Calculated properties

formula & system & theory & remark & result \\
\hline
adsorbate-free Al(111) & reaction Ti(NMe2)3* → Ti(NMe2)2* + NMe2* (further dissociation; following Ti(NMe2)4 → Ti(NMe2)3* + NMe2*; the grafted Ti is bonded to three Al of the surface), 1.10 nm² surface cell & rev-vdW-DF2//r2SCAN+rVV10 & not checked against measurements; a structure isn't fully relaxed & reaction energy (ΔE$_{rxn}$) 0.70 eV \\
reaction SiH3CH3* → CH3* + SiH3* on Ni/Si-terminated NiSi(111) precovered with 5.2 CH3 per nm² & surface cell area 1.16 nm² & rev-vdW-DF2 & not checked against measurements & ΔE$_{rxn}$ (species adsorbed separately) 0.37 eV \\